Simulation summary

We ran MACE-MPA-0 (machine-learned potential) on Pd4Te3S5 (space group R3) (remark: doubtful: the cell and its end members may not have kept one structure) and found that its mixing energy relative to PdTe2 and PdS2 in the Pa-3 structure is 35.33 meV per atom.